Au2CoGeS4 (space group Pmn21), spins alternating (001) planes
functional: HSE
calculated bandgap: 1.7 eV

NbS2 (niobium disulphide) (space group R3m, no. 160)
functional: HSE06+D3(BJ)
remark: doubtful: it includes the strain energy of another functional's geometry
ΔHf: -1.2 eV atom⁻¹
measured: NbS2 (phase not stated): formation enthalpy = -356 kJ/mol, or -1.23 eV/atom (298.15 K)

C22H12N2O2S (space group P-1), at 1.5 GPa
functional: rVV10
first-shell H bond distance (max.): 1.090 Å
volumetric change: -7.735 %

UCr2 (space group Fd-3m, no. 227)
functional: PET-OMat-S (machine-learned potential)
atomic volume: 15 A^3/atom

Hf2Pt3 (space group Cmcm, no. 63)
functional: PET-MAD-S 1.6 (machine-learned potential)
wavenumber of the lowest-lying optical phonon at the Brillouin zone centre (negative if imaginary): 49.68 cm⁻¹

CdLa2MnO6 (space group R-3, no. 148)
functional: MACE-MPA-0+D3(BJ) (machine-learned potential)
wavenumber of the lowest-lying optical phonon at the Brillouin zone centre (negative if imaginary): 82.24 cm⁻¹

Cr4AlGa (space group P4/nmm, no. 129)
functional: r²SCAN
remark: doubtful: the cells may be in different spin or electronic states, so their differences needn't come from the stated change
DOS near EF (about ±0.4 eV): 0.714 states/eV per atom
VRH shear modulus G: 113.9 GPa
VRH Young's modulus: 288.2 GPa
elastic tensor component C11: 370.9 GPa
elastic tensor component C12: 130.9 GPa
elastic tensor component C13: 137.0 GPa

Ti2Fe2Rh2SiAl (space group P-4m2, no. 115), on the lattice of Ti2Fe2Rh2GaAl
functional: GGA-PBEsol
bulk modulus: 208 GPa

Sc5Pt4Sn (space group P4/mmm, no. 123), +0.8% uniaxial strain along [100]
functional: vdW-DF-cx
DOS near EF (about ±0.2 eV): 0.644 states/eV per atom

VPdSi (space group Pnma, no. 62)
functional: r²SCAN
net spin moment: 0.4 μ_B/atom

Cs2ScI5 (space group P4/mmm, no. 123), +1.5% uniaxial strain along [001]
functional: r²SCAN
remark: doubtful
conduction-band effective mass: 2.74 m0

Ti4NiAg (space group P4/mmm), +1% biaxial strain in the (110) plane
functional: OFR2
DOS near EF (about ±0.2 eV): 0.719 states/eV per atom